* tantalum disulphide, two-dimensional crystal, 180°-twisted bilayer, S-on-S stacking: PBE+rVV10L electronic density of states near the Fermi level (within about 0.2 eV) 0.742 states/eV per atom